Compound  Symmetry  System  Method  Remark  Surface energy [J/m²]
KLiZnO2  C2/m  (110) slab, 9.4 Å film  DFT-HSE06  -  0.91
MgIn4Ga4  I4/mmm  (001) slab, 4.7 Å film  GAM  doubtful: it includes the strain energy of another functional's geometry  0.54
TiBi4  C2/c  (001) surface, 9.0 Å film  HISS  doubtful: it includes the strain energy of another functional's geometry  0.44
YWN3  Ama2  (010) slab, 7.2 Å film  vdW-DF-C09  doubtful: it includes the strain energy of another functional's geometry  1.29
ScZrIn  P63/mmc  (10-10) slab, 17.3 Å film  vdW-DF2  doubtful: it includes the strain energy of another functional's geometry  1.08
Ba3SiCl2  Immm  (100) slab, 11.7 Å film  HSEsol  doubtful: it includes the strain energy of another functional's geometry  0.58
ScZr8  I4/mmm  (001) slab, 8.8 Å film  DFT-PBEsol  -  1.55
Zr6MoAg  C2/m  (100) slab, 9.3 Å film  r2SCAN+SOC  doubtful: it includes the strain energy of another functional's geometry  1.60
ScBiSe  P4/nmm  (110) slab, 10.8 Å film  DFT-PBEsol  -  0.44
In6P2As3Sb  P2/m  (110) surface, 3.4 Å film  DFT (LDA)  doubtful: it includes the strain energy of another functional's geometry  0.81
Ag4SiSe4  Cm  (010) slab, 4.4 Å film  DFT-HSE06  doubtful: it includes the strain energy of another functional's geometry  0.36
FePt3Ga  C2/c  (001) slab, 8.7 Å film  HISS  doubtful: it includes the strain energy of another functional's geometry  1.51